DFT results

amorphous ternary oxide containing indium and zinc in a mole ratio of 1 to 5, Zn atom (bonded to 4 O at 1.91 to 2.14 Å), no defects, quench #1; r2SCAN (remark: such values missed their lab check; a learned potential made the glass); ⁶⁷Zn NQCC (C_Q) 23.9 MHz; asymmetry parameter η of the electric field gradient tensor 0.80
amorphous In-Ga-Zn oxide (In:Ga:Zn = 2:2:1), Zn atom (bonded to 4 O; to 5 O without the defect; 3.96 Å from the defect) at interstitial H (charge -1; as a hydroxyl; nearest metals Ga at 2.3 Å, In at 2.6 Å, In at 2.7 Å, Ga at 2.7 Å and In at 2.9 Å); LAK on r2SCAN geometries (remark: such values missed their lab check; a learned potential made the glass; the structure isn't a minimum in HSE06; metals trap two of the electrons, and in HSE06 such forms are almost never as stable as charge +1); ⁶⁷Zn NQCC (C_Q) 23.6 MHz
amorphous indium gallium zinc oxide with an atomic ratio of In:Ga:Zn = 3:1:2, Zn atom (bonded to 4 O; 3.54 Å from the defect) at an O vacancy (charge 0; the missing O was bonded to 2 In and 2 Zn; nearest metals Zn at 1.7 Å, In at 2.0 Å, Zn at 2.3 Å, In at 2.5 Å and In at 3.2 Å); r2SCAN (remark: such values missed their lab check; a learned potential made the glass; it may ionize in a larger cell); ⁶⁷Zn NQCC (C_Q) 20.8 MHz; asymmetry parameter η of the electric field gradient tensor 0.60
amorphous indium gallium zinc oxide with an atomic ratio of In:Ga:Zn = 2:1:3, Zn atom (neighbours O at 1.89, 1.90, 2.02 and 2.02 Å; nearest metal Ga at 2.88 Å; 2.48 Å from the defect) at interstitial H (charge +1; as a hydroxyl; nearest metals Zn at 2.5 Å, Zn at 2.5 Å, In at 2.7 Å, Zn at 2.7 Å and In at 3.0 Å); LAK on r2SCAN geometries (remark: such values missed their lab check; a learned potential made the glass); ⁶⁷Zn NQCC (C_Q) -24.1 MHz; asymmetry parameter η of the electric field gradient tensor 0.29
amorphous indium gallium zinc oxide with an atomic ratio of In:Ga:Zn = 5:1:6, Zn atom (bonded to 5 O at 1.95 to 2.29 Å), no defects, quench #3; r2SCAN with semicore states (remark: such values missed their lab check; a learned potential made the glass); ⁶⁷Zn NQCC (C_Q) 22.2 MHz
amorphous ternary oxide containing gallium and zinc in a mole ratio of 1 to 5, Zn atom (bonded to 4 O; 2.41 Å from the defect) at interstitial H (charge -1; as a hydroxyl; nearest metals Zn at 2.4 Å, Zn at 2.4 Å, Zn at 2.6 Å, Zn at 2.6 Å and Zn at 3.3 Å); r2SCAN (remark: such values missed their lab check; a learned potential made the glass; it may ionize in a larger cell; metals trap two of the electrons, and in HSE06 such forms are almost never as stable as charge +1; includes a lasting rearrangement of the glass); ⁶⁷Zn NQCC (C_Q) -21.5 MHz; asymmetry parameter η of the electric field gradient tensor 0.85
amorphous indium gallium zinc oxide with an atomic ratio of In:Ga:Zn = 1:3:2, Zn atom (bonded to 4 O; 3.90 Å from the defect) at an O vacancy holding one H (charge +1; as H on metal; the missing O was bonded to 1 In and 2 Ga; nearest metals Ga at 1.9 Å, Ga at 1.9 Å, In at 2.7 Å, Zn at 3.4 Å and In at 3.5 Å); HSE06 on r2SCAN geometries (remark: such values missed their lab check; a learned potential made the glass); ⁶⁷Zn NQCC (C_Q) -20.7 MHz
amorphous indium gallium zinc oxide with an atomic ratio of In:Ga:Zn = 1:1:4, Zn atom (bonded to 4 O at 1.90 to 2.03 Å) (the lower in coupling of 2 such), no defects, quench #3; LAK on r2SCAN geometries (remark: such values missed their lab check; a learned potential made the glass; the sign means little, as η is near 1); ⁶⁷Zn NQCC (C_Q) 20.3 MHz
amorphous InGaZnO4 of low density (5.24 g/cm³), Zn atom (bonded to 4 O; 3.39 Å from the defect) at an O vacancy (charge 0; the missing O was bonded to 1 In, 1 Ga and 1 Zn; nearest metals In at 1.4 Å, Ga at 1.4 Å, Zn at 2.6 Å, Zn at 3.4 Å and Zn at 3.5 Å); HSE06 on r2SCAN geometries (remark: such values missed their lab check; a learned potential made the glass; the sign means little, as η is near 1); ⁶⁷Zn NQCC (C_Q) -24.1 MHz
amorphous indium gallium zinc oxide with an atomic ratio of In:Ga:Zn = 1:1:2, Zn atom (bonded to 3 O; 3.07 Å from the defect) at an O vacancy (charge +2; the missing O was bonded to 1 In and 2 Ga; nearest metals In at 2.2 Å, Ga at 3.0 Å, Ga at 3.0 Å, Zn at 3.1 Å and Ga at 3.4 Å); LAK on r2SCAN geometries (remark: such values missed their lab check; a learned potential made the glass); ⁶⁷Zn NQCC (C_Q) 54.0 MHz
amorphous In-Ga-Zn oxide (In:Ga:Zn = 1:3:6), Zn atom (bonded to 3 O; to 4 O without the defect; 2.38 Å from the defect) at an O vacancy (charge +2; the missing O was bonded to 2 Ga and 2 Zn; nearest metals Zn at 2.4 Å, Ga at 2.4 Å, Zn at 2.5 Å, Ga at 3.0 Å and Zn at 3.1 Å); r2SCAN (remark: such values missed their lab check; a learned potential made the glass); ⁶⁷Zn NQCC (C_Q) 61.5 MHz; asymmetry parameter η of the electric field gradient tensor 0.30
amorphous ternary oxide containing indium and zinc in a mole ratio of 1 to 3, Zn atom (neighbours O at 1.85, 1.90 and 1.91 Å; nearest metal Zn at 3.04 Å; 2.46 Å from the defect) at an O vacancy (charge +2; the missing O was bonded to 2 In and 2 Zn; nearest metals In at 2.2 Å, Zn at 2.5 Å, Zn at 2.5 Å, In at 2.7 Å and In at 3.2 Å); HSE06 on r2SCAN geometries (remark: such values missed their lab check; a learned potential made the glass); ⁶⁷Zn NQCC (C_Q) 57.4 MHz; asymmetry parameter η of the electric field gradient tensor 0.20
amorphous In-Ga-Zn oxide (In:Ga:Zn = 2:1:1), Zn atom (bonded to 4 O; 2.37 Å from the defect) at an O vacancy holding two H (charge +2; as one H on metal and a hydroxyl; the missing O was bonded to 3 In and 1 Zn; nearest metals Zn at 1.8 Å, In at 2.1 Å, In at 2.4 Å, In at 2.4 Å and Ga at 3.8 Å); HSE06 on r2SCAN geometries (remark: such values missed their lab check; a learned potential made the glass); ⁶⁷Zn NQCC (C_Q) -19.2 MHz
amorphous indium gallium zinc oxide with an atomic ratio of In:Ga:Zn = 5:1:3, Zn atom (bonded to 4 O; 2.52 Å from the defect) at interstitial H (charge -1; as a hydroxyl; nearest metals Zn at 2.5 Å, Zn at 2.6 Å, Zn at 2.6 Å, In at 2.9 Å and In at 2.9 Å); HSE06 on r2SCAN geometries (remark: such values missed their lab check; a learned potential made the glass; metals trap two of the electrons, and in HSE06 such forms are almost never as stable as charge +1; includes a lasting rearrangement of the glass); ⁶⁷Zn NQCC (C_Q) 21.2 MHz
amorphous ternary oxide containing gallium and zinc in a mole ratio of 1 to 2, Zn atom (bonded to 4 O; 3.73 Å from the defect) at interstitial H (charge -1; as a hydroxyl; nearest metals Ga at 2.3 Å, Zn at 2.3 Å, Zn at 2.4 Å, Zn at 2.6 Å and Zn at 2.7 Å); r2SCAN (remark: such values missed their lab check; a learned potential made the glass; metals trap two of the electrons, and in HSE06 such forms are almost never as stable as charge +1; includes a lasting rearrangement of the glass); ⁶⁷Zn NQCC (C_Q) -17.8 MHz; asymmetry parameter η of the electric field gradient tensor 0.88
amorphous indium gallium zinc oxide with an atomic ratio of In:Ga:Zn = 2:1:2, Zn atom (bonded to 4 O; to 5 O without the defect; 3.85 Å from the defect) at an O vacancy holding one H (charge -1; as H on metal; the missing O was bonded to 2 In and 2 Zn; nearest metals In at 2.2 Å, In at 2.2 Å, Zn at 2.5 Å, Zn at 2.9 Å and Zn at 3.0 Å); r2SCAN (remark: such values missed their lab check; a learned potential made the glass; it may ionize in a larger cell; metals trap two of the electrons, and in HSE06 such forms are almost never as stable as charge +1; includes a lasting rearrangement of the glass); ⁶⁷Zn NQCC (C_Q) 32.9 MHz; asymmetry parameter η of the electric field gradient tensor 0.69
amorphous indium gallium zinc oxide with an atomic ratio of In:Ga:Zn = 4:2:3, Zn atom (bonded to 4 O; 3.87 Å from the defect) at interstitial H (charge -1; as H on metal; nearest metals Zn at 1.7 Å, In at 2.0 Å, Ga at 2.5 Å, Zn at 3.0 Å and In at 3.1 Å); LAK on r2SCAN geometries (remark: such values missed their lab check; a learned potential made the glass; usually not the lowest form at this charge; includes a lasting rearrangement of the glass); ⁶⁷Zn NQCC (C_Q) 22.4 MHz
amorphous ternary oxide containing indium and zinc in a mole ratio of 1 to 2, Zn atom (bonded to 5 O; 3.62 Å from the defect) at an O vacancy holding two H (charge 0; as two H on metals; the missing O was bonded to 2 In and 2 Zn; nearest metals Zn at 1.9 Å, In at 2.1 Å, In at 2.2 Å, Zn at 3.0 Å and Zn at 3.3 Å); LAK on r2SCAN geometries (remark: such values missed their lab check; a learned potential made the glass); ⁶⁷Zn NQCC (C_Q) 22.0 MHz
amorphous indium gallium zinc oxide with an atomic ratio of In:Ga:Zn = 1:2:1, Zn atom (bonded to 4 O; 3.39 Å from the defect) at an O vacancy (charge 0; the missing O was bonded to 3 Ga; nearest metals Ga at 1.5 Å, Ga at 1.7 Å, Ga at 2.6 Å, Ga at 3.4 Å and Zn at 3.4 Å); LAK on r2SCAN geometries (remark: such values missed their lab check; a learned potential made the glass; the sign means little, as η is near 1); ⁶⁷Zn NQCC (C_Q) 24.5 MHz
amorphous ternary oxide containing indium and zinc in a mole ratio of 1 to 1, Zn atom (neighbours O at 1.85, 1.87 and 1.97 Å; nearest metal Zn at 2.98 Å; 2.33 Å from the defect) at an O vacancy (charge +2; the missing O was bonded to 2 In and 2 Zn; nearest metals Zn at 2.3 Å, In at 2.5 Å, In at 2.7 Å, Zn at 3.1 Å and Zn at 3.2 Å); LAK on r2SCAN geometries (remark: such values missed their lab check; a learned potential made the glass); ⁶⁷Zn NQCC (C_Q) 54.9 MHz; asymmetry parameter η of the electric field gradient tensor 0.49